[hybrid DFT (HSE06)] ordered MnBr0.5Cl2.5 [Amm2]: largest unsigned sphere-projected magnetic moment among manganese sites = 4.02 μ_B, largest unsigned sphere-projected magnetic moment among bromine sites = 0.11 μ_B
[r2SCAN+rVV10] P-4m2 InGaP2(001) [zincblende (100)] on F-43m GaP(100), fit 2: ideal work of adhesion = 2.75 J/m², dipole-induced energy shift at the interface = 0.03 eV
[DFT (r2SCAN)] B2OsTb [Pnma]: Vzz(Os) = 16.4 ×10²¹ V/m², quadrupole asymmetry parameter for osmium = 0.75, absolute value of the nuclear quadrupole coupling constant of osmium = 340 MHz, max. NQR freq. (Os) = 185 MHz, Vzz(B) = 0.31 ×10²¹ V/m², quadrupole asymmetry parameter for boron = 0.99
[r2SCAN+U] MoO5S [P-1], at 300 K: percentage of the inverse lifetime of heat-carrying phonons due to four-phonon collisions = 8, wave-like tunneling share of κL in percent = 5
[DFT (r2SCAN)] IrLa4Pd [C2/c]: Vzz(Ir) = -28.9 ×10²¹ V/m², quadrupole asymmetry parameter for iridium = 0.58, absolute value of the nuclear quadrupole coupling constant of iridium = 571 MHz, max. NQR freq. (Ir) = 301 MHz
[DFT (r2SCAN)] Ca3NaO6Os [R-3c]: Vzz(Os) = 2.11 ×10²¹ V/m², quadrupole asymmetry parameter for osmium = 0.00, absolute value of the nuclear quadrupole coupling constant of osmium = 43.9 MHz, max. NQR freq. (Os) = 22.0 MHz
[DFT (r2SCAN)] Bi5Ge2O12 [C2/m]: net magnetic moment μ = 0.00 μB/atom
[DFT (r2SCAN)] La3CuAu2 [Cmmm], 197Au Mössbauer spectrum: ΔEQ(Au) = 0.27 mm/s, Vzz(Au) = 2.46 ×10²¹ V/m², quadrupole asymmetry parameter for gold = 0.33
[r2SCAN+SOC] NiSe4 [P21/c]: magnetocrystalline anisotropy K = 0.054 MJ/m³, MCA energy = 0.036 meV per magnetic atom
[HSE06+SOC] LaYCu2O4 [P-3m1], holes: thermopower at 900 K for a doping level of 1e+18 cm⁻³ = 852 μV K⁻¹, thermopower at 900 K for a doping level of 1e+19 cm⁻³ = 654 μV K⁻¹, thermopower at 900 K for a doping level of 1e+20 cm⁻³ = 455 μV K⁻¹, thermopower at 900 K for a doping level of 1e+21 cm⁻³ = 256 μV K⁻¹
[DFT (r2SCAN)] BaBiFMn [P4/nmm]: Néel temperature = 179 K, mean-field ordering temperature = 704 K, bandwidth of the spin-wave dispersion = 79 meV, spin-wave velocity along the fastest direction = 23 km/s
[r2SCAN+rVV10] La6IrSe5 [C2/m]: elastic stiffness C46 = 10.9 GPa